First-principles data

According to DD-PBE0 on HSE06 geometries, Cu incorporated on the Hf sublattice (Cu_{Hf}) in baddeleyite-type HfO₂ (charge +1, spin 1, about C1 symmetry, nucleus: O with 3 Hf at 2.07 to 2.17 Å and 1 O at 2.30 Å, 4.97 Å from the atom with the most spin) (remark: a lower, rearranged state exists; the ground state is unsure) has an isotropic ¹⁷O hyperfine coupling a of -21.2 MHz, an axial ¹⁷O hyperfine coupling b (A∥ = a + 2b) of -19.8 MHz, a quadrupole coupling eQVzz/h of ¹⁷O of -3.23 MHz and a net spin on the atom (in its Voronoi cell) of 0.235 electrons.
According to DFT-HSE06, a H–C defect pair (Hᵢ–C_{O}) in alpha-Al₂O₃ (charge 0, spin 1/2, about C1 symmetry, nucleus: O with 4 Al at 1.84 to 2.04 Å, 2.59 Å from the atom with the most spin) has an isotropic ¹⁷O hyperfine coupling a of -24.1 MHz, an axial ¹⁷O hyperfine coupling b (A∥ = a + 2b) of -6.97 MHz, a quadrupole coupling eQVzz/h of ¹⁷O of 2.15 MHz, a field-gradient asymmetry η of 0.46, a net spin on the atom (in its Voronoi cell) of 0.041 electrons and a net s spin on the atom (in its PAW sphere) of 0.003 electrons.
According to DD-PBE0 on HSE06 geometries, Li incorporated on the Zn sublattice (Li_{Zn}) in monoclinic InGaZnO₄ [P2/m] (Ga and Zn ordered in rows, charge +1, spin 1, about C1 symmetry, nucleus: O with 1 Li at 1.95 Å and 3 In at 2.14 to 2.16 Å, 2.83 Å from the atom with the most spin) has an isotropic ¹⁷O hyperfine coupling a of -5.29 MHz, an axial ¹⁷O hyperfine coupling b (A∥ = a + 2b) of 3.30 MHz, a quadrupole coupling eQVzz/h of ¹⁷O of 2.09 MHz and a net spin on the atom (in its Voronoi cell) of 0.072 electrons.
At the PBEsol on HSE06 geometries level, a vacancy–As defect pair (V_{O}–As_{Si}) in quartz (SiO₂) [P3₂21] (charge 0, spin 1/2, about C1 symmetry, nucleus: O with 2 Si at 1.62 Å, 1.62 Å from the atom with the most spin, the lower in isotropic coupling's size of 2 such) shows an isotropic ¹⁷O hyperfine coupling a of -50.3 MHz, an axial ¹⁷O hyperfine coupling b (A∥ = a + 2b) of -8.87 MHz, a quadrupole coupling eQVzz/h of ¹⁷O of -4.94 MHz and a net spin on the atom (in its Voronoi cell) of 0.058 electrons.
According to PBEsol on HSE06 geometries, Fe on Sn's site in rutile SnO2 [P42/mnm] (charge -1, spin 5/2, about D2h symmetry, nucleus: O with 3 Sn at 2.05 to 2.07 Å, 4.67 Å from the atom with the most spin, mean of 2 alike) has an isotropic ¹⁷O hyperfine coupling a of -2.92 MHz, an axial ¹⁷O hyperfine coupling b (A∥ = a + 2b) of -0.29 MHz, a quadrupole coupling eQVzz/h of ¹⁷O of 6.38 MHz and a net spin on the atom (in its Voronoi cell) of 0.010 electrons.
At the DD-PBE0 on HSE06 geometries level, an oxygen divacancy (V_{O}–V_{O}) in monoclinic HfZrO₄ [Pc] (polar orthorhombic phase, Hf and Zr in alternate (001) planes, charge +1, spin 1/2, on the O site with 1 Hf and 2 Zr at a mean 2.11 Å and the O site with 2 Hf and 2 Zr at a mean 2.19 Å, about C1 symmetry, nucleus: O with 2 Hf at 2.06 to 2.11 Å and 1 Zr at 2.11 Å, 3.29 Å from the atom with the most spin) shows an isotropic ¹⁷O hyperfine coupling a of -6.30 MHz, an axial ¹⁷O hyperfine coupling b (A∥ = a + 2b) of -3.70 MHz, a quadrupole coupling eQVzz/h of ¹⁷O of 1.12 MHz and a net spin on the atom (in its Voronoi cell) of 0.039 electrons.
At the DFT-HSE06 level, Al on Ti's site next to a vacancy of O in rutile TiO2 [P42/mnm] (charge +2, spin 1/2, about C1 symmetry, nucleus: O with 2 Ti at 1.86 to 2.12 Å and 1 Al at 1.89 Å, 2.58 Å from the atom with the most spin) shows an isotropic ¹⁷O hyperfine coupling a of -8.38 MHz, an axial ¹⁷O hyperfine coupling b (A∥ = a + 2b) of -5.34 MHz, a net spin on the atom (in its Voronoi cell) of 0.029 electrons, a net s spin on the atom (in its PAW sphere) of 0.001 electrons and a net p spin on the atom (in its PAW sphere) of 0.026 electrons.
According to PBEsol on HSE06 geometries, a vacancy of Mg next to a vacancy of Mg in MgO [Fm-3m] (charge -2, spin 1, about D2h symmetry, nucleus: O with 5 Mg at 2.01 to 2.06 Å, 3.16 Å from the atom with the most spin, mean of 4 alike) has an isotropic ¹⁷O hyperfine coupling a of -2.07 MHz, an axial ¹⁷O hyperfine coupling b (A∥ = a + 2b) of -4.67 MHz, a quadrupole coupling eQVzz/h of ¹⁷O of 0.32 MHz and a net spin on the atom (in its Voronoi cell) of 0.077 electrons.
At the PBEsol on HSE06 geometries level, a N–N defect pair (N_{O}–N_{O}) in bixbyite In₂O₃ [Ia3̄] (charge +1, spin 1/2, about C2 symmetry, nucleus: O with 4 In at 2.12 to 2.27 Å, 3.28 Å from the atom with the most spin, mean of 2 alike) shows an isotropic ¹⁷O hyperfine coupling a of -12.1 MHz, an axial ¹⁷O hyperfine coupling b (A∥ = a + 2b) of -3.17 MHz, a quadrupole coupling eQVzz/h of ¹⁷O of -1.45 MHz and a net spin on the atom (in its Voronoi cell) of 0.021 electrons.
According to DD-PBE0 on HSE06 geometries, Cu incorporated on the Ga sublattice (Cu_{Ga}) in beta-Ga₂O₃ (charge 0, spin 1, on the Ga site with 6 O at a mean 2.00 Å, about Cs symmetry, nucleus: O with 3 Ga at 1.87 to 2.08 Å and 1 Cu at 1.98 Å, 1.98 Å from the atom with the most spin) has an isotropic ¹⁷O hyperfine coupling a of -26.6 MHz, an axial ¹⁷O hyperfine coupling b (A∥ = a + 2b) of -13.0 MHz and a net spin on the atom (in its Voronoi cell) of 0.143 electrons.
According to DD-PBE0 on HSE06 geometries, a vacancy–O defect pair (V_{Al}–O_{N}) in wurtzite AlN (charge +1, spin 3/2, about Cs symmetry, nucleus: O with 3 Al at 1.83 to 1.84 Å, part of the defect, 3.49 Å from the atom with the most spin) (remark: a state with opposed spins is lower; the ground state is unsure) has an isotropic ¹⁷O hyperfine coupling a of -0.95 MHz, an axial ¹⁷O hyperfine coupling b (A∥ = a + 2b) of -0.71 MHz, a quadrupole coupling eQVzz/h of ¹⁷O of 2.91 MHz and a net spin on the atom (in its Voronoi cell) of 0.014 electrons.
According to DFT-HSE06, a zinc–oxygen divacancy (V_{Zn}–V_{O}) in zincite (ZnO) (charge +1, spin 1/2, about C1 symmetry, nucleus: O with 4 Zn at 1.96 to 1.98 Å, 3.02 Å from the atom with the most spin) has an isotropic ¹⁷O hyperfine coupling a of -3.79 MHz, an axial ¹⁷O hyperfine coupling b (A∥ = a + 2b) of -5.31 MHz, a quadrupole coupling eQVzz/h of ¹⁷O of -0.50 MHz, a field-gradient asymmetry η of 0.47, a net spin on the atom (in its Voronoi cell) of 0.028 electrons and a net s spin on the atom (in its PAW sphere) of 0.001 electrons.
At the PBEsol on HSE06 geometries level, a Si-on-Hf antisite (Si_{Hf}) in hafnon (HfSiO₄) (charge +1, spin 1/2, about C1 symmetry, nucleus: O with 1 Si at 1.67 Å and 1 Hf at 2.15 Å, with the most spin) (remark: a lower, rearranged state exists) shows an isotropic ¹⁷O hyperfine coupling a of -22.2 MHz, an axial ¹⁷O hyperfine coupling b (A∥ = a + 2b) of -74.7 MHz, a quadrupole coupling eQVzz/h of ¹⁷O of -7.17 MHz and a net spin on the atom (in its Voronoi cell) of 0.488 electrons.
According to PBEsol on HSE06 geometries, a vacancy of O next to a vacancy of O in α-quartz GeO2 [P3121] (charge +1, spin 1/2, about C1 symmetry, nucleus: O with 2 Ge at 1.73 to 1.76 Å, 3.47 Å from the atom with the most spin) (remark: this charge is never the stable one) has an isotropic ¹⁷O hyperfine coupling a of -25.3 MHz, an axial ¹⁷O hyperfine coupling b (A∥ = a + 2b) of -8.28 MHz, a quadrupole coupling eQVzz/h of ¹⁷O of -7.03 MHz and a net spin on the atom (in its Voronoi cell) of 0.051 electrons.
According to r²SCAN on HSE06 geometries, Si incorporated on the Zr sublattice (Si_{Zr}) in monoclinic ZrO₂ (charge -1, spin 1/2, about C1 symmetry, nucleus: O with 1 Si at 1.69 Å and 2 Zr at 2.15 to 2.16 Å, 1.69 Å from the atom with the most spin) (remark: in a test radical the isotropic part was over 25% off the all-electron value) has an isotropic ¹⁷O hyperfine coupling a of -32.1 MHz and an axial ¹⁷O hyperfine coupling b (A∥ = a + 2b) of -7.88 MHz.
According to DFT-HSE06, a vacancy–B defect pair (V_{N}–B_{Si}) in sinoite (Si₂N₂O) (charge -1, spin 1/2, about C1 symmetry, nucleus: O with 1 B at 1.42 Å and 1 Si at 1.62 Å, 1.42 Å from the atom with the most spin) (remark: this charge is never the stable one) has an isotropic ¹⁷O hyperfine coupling a of -55.4 MHz, an axial ¹⁷O hyperfine coupling b (A∥ = a + 2b) of -4.17 MHz, a quadrupole coupling eQVzz/h of ¹⁷O of -6.51 MHz, a field-gradient asymmetry η of 0.35, a net spin on the atom (in its Voronoi cell) of 0.036 electrons and a net s spin on the atom (in its PAW sphere) of 0.006 electrons.